Task: estimate the DFT-PBEsol result for LaRuSi₃ [I4mm].
Answer: net magnetic moment 0.00 μB/atom

Q: What does r2SCAN+rVV10 give for CsCu₂VSe₄ [Ama2]?
A: The volume is 25.9 Å³/atom.

Task: estimate the RPBE result for the (10-17) surface of Pd4Ag3 [R-3m] (remark: on (10−17), next to Ag and Pd).
Answer: energy of O2's fragments side by side in RPBE -1.23 eV

Q: What does r2SCAN+rVV10 give for orthorhombic perovskite ScAlO₃?
A: The bulk modulus is 233 GPa.
In the lab, it shows a bulk modulus of 232 GPa (orthorhombic perovskite, 298 K).

Q: What does DFT-r2SCAN give for LiYGa₄ [P-6m2]?
A: The net magnetic moment is 0.00 μB/atom.

Task: estimate the r2SCAN+U+rVV10 result for MgCrTi(PO₄)₃ [R3c].
Answer: bulk modulus 145 GPa

Q: What does DFT-HSE06 give for MgHfO₃ [R3c]?
A: The calculated band gap is 6.97 eV.

Task: estimate the DD-RSH-CAM with spin-orbit coupling result for In₇SbAs₈S₃₂ [I-4].
Answer: calculated band gap 2.19 eV

Q: What does DFT-HSE06 give for Bi6O8Te [R-3]?
A: The calculated least direct gap is 2.71 eV, the calculated band gap with spin-orbit coupling is 2.24 eV, the density is 7.61 g/cm³ and the energy above competing phases is 26 meV/atom.

Q: What does DFT-PBEsol give for L12 YPd3 [Pm-3m]?
A: The shear modulus is 57 GPa and the Young's modulus is 151 GPa.

Task: estimate the DFT-r2SCAN result for the pyrochlore Y₂Ge₂O₇(211) surface.
Answer: surface energy 1.54 J/m2

Q: What does r2SCAN+D4 give for 1T-ZrS2 [P-3m1]?
A: The step in the vacuum level across a free layer is 0.00 eV.